With HISS, we obtain for an O vacancy with added N near the interface of amorphous Al2O3 on ZnO(11-20) (0.5 Å into the amorphous Al2O3 from interface 1) (remark: one site in one model; the same calculation in HSE06 missed its lab check) a transition level above valence band of ZnO (0/-1) of 2.68 eV.